Computed values

Calculations on diffusion of zirconium in bulk iridium with r²SCAN (remark: this method missed its lab check) yield a migration barrier of the pair of substitutional Zr and a vacancy on Ir sites of 2.61 eV.